| Compound | Symmetry | Method | Remark | Total magnetic moment per atom [μB per atom] |
|---|---|---|---|---|
| SnIr2O7 | Immm | r2SCAN+rVV10 | the magnetic order is undecided | 0.2 |
| Cu4Ti3Ca3 | Amm2 | r2SCAN | - | 0.0 |
| GeWO4 | Pnna | B3LYP | - | 0.0 |
| Al4Mn3WSi4 | P4/nmm | r2SCAN | - | 0.0 |
| Cu2GeMoO6 | P2_1/m | r2SCAN | - | 0.0 |
| Zn3O2 | I-4m2 | r2SCAN | - | 0.0 |
| Mn7Ir4Pt | P-4m2 | r2SCAN | the magnetic order is undecided | 0.0 |
| InGe | P-1 | r2SCAN | - | 0.0 |
| NiSe4 | P2/m | r2SCAN+rVV10 | the magnetic order is undecided | 0.0 |
| Fe2Li5N4 | I222 | r2SCAN | - | 0.0 |
| aluminium arsenate (AlAsO4) | Cmmm | r2SCAN+rVV10 | - | 0.0 |
| Co5Mo6Si7 | Cmcm | r2SCAN | - | 0.0 |
| Nb7Ge | Pmna | r2SCAN | - | 0.0 |
| Cu2AgPO4 | P-42c | r2SCAN+rVV10 | - | 0.0 |
| Al2Ag3La3 | Cm | r2SCAN | - | 0.0 |
| Si2Se3 | R-3 | r2SCAN+rVV10 | - | 0.0 |
| MnV11N6H2 | Imm2 | r2SCAN | - | 0.0 |
| Be6Ni2Fe5 | R-3m | PBEsol | - | 0.7 |
| dichromium carbide (Cr2C) | P-3m1 | r2SCAN | - | 0.0 |
| NaK6CsGe4Si4 | Pbca | r2SCAN | - | 0.0 |
| RuIrTeO6 | P312 | r2SCAN+rVV10 | - | 0.1 |
| Ru2PdO4 | Pm | r2SCAN | - | 0.0 |
| NaSrCd2GeBi | P-3m1 | r2SCAN+rVV10 | - | 0.0 |
| GaTi2Si | P2_1 | r2SCAN | - | 0.0 |
| SnMg4B2 | R-3m | r2SCAN | - | 0.0 |
| Bi4AgPdLa2 | Pccm | r2SCAN+rVV10 | - | 0.0 |
| SnCoTh | P4/nmm | r2SCAN | - | 0.4 |
| Mo19O48 | P2 | r2SCAN+U | the magnetic order is undecided | 0.0 |
| Pd2RuFe | I4/mmm | r2SCAN | - | 1.5 |
| Ni3Fe2MgSb3 | Imm2 | r2SCAN | the magnetic order is undecided | 0.9 |
| K2SrTc2O5F2 | P4/nmm | r2SCAN | - | 0.0 |
| Rh2ZnSiS6 | P2_1/c | r2SCAN+rVV10 | - | 0.0 |